First-principles data

Mg2LaPt2 (I4/mmm)
functional: PBEsol
elastic tensor component C<sub>33</sub>: 153.5 GPa
elastic tensor component C<sub>44</sub>: 15.49 GPa
direction-averaged Drude plasma frequency: 4.841 eV
bare in-plane plasma frequency ω<sub>p</sub>,ab: 4.507 eV
c-axis unscreened plasma energy: 5.449 eV
direction-averaged resistivity scaling figure of merit (ρ<sub>0λ</sub>): 14.48 10⁻¹⁶ Ω m²

MoCr<sub>8</sub> (I4/mmm, tetragonal)
functional: PBEsol
elastic tensor component C<sub>33</sub>: 513.6 GPa
elastic tensor component C<sub>44</sub>: 102.7 GPa
Poisson's ratio (Voigt–Reuss–Hill average): 0.301
isotropic aggregate V<sub>P</sub>: 7.446 km/s
polycrystalline transverse sound velocity: 3.976 km/s
Debye characteristic temperature from elastic data: 583.1 K